Calculated properties

TM run on MnFe2Ga3 (space group Cmmm) finished: magnetic moment = 1.0 μB per atom
DFT-LDA run on MgV2S4 (space group Fd-3m), spins parallel finished: magnetic moment = 0.6 μB per atom
HSE run on LaMoO4 (space group I4_1/amd) finished: magnetic moment = 0.2 μB per atom
HSE12 run on CrSeBr (space group C2/m), spins up-up-down finished: magnetic moment = 0.3 μB per atom
WC run on K2MoOCl5 (space group I4mm) finished: magnetic moment = 0.1 μB per atom
v2-sregTM run on Co3Mn2Ru2Ni (space group P-4m2) finished: magnetic moment = 0.6 μB per atom
GGA-PBEsol run on TiNiFe2Ir2Al2 (space group P-4m2) (remark: not the ground state) finished: magnetic moment = 0.4 μB per atom
WC run on CoNi4Cu3 (space group P2/m) finished: magnetic moment = 0.4 μB per atom